{"compound": "SnSi3C2Ge2", "space_group": "P3m1, #156", "method": "DFT (PBE)", "formation energy from the elements [eV per atom]": 0.16}
{"compound": "SnSi3Ge4", "space_group": "I-42m, #121", "method": "DFT (PBE)", "configurational energy (P-4m2 ordering taken as zero) [meV per atom]": -6.119}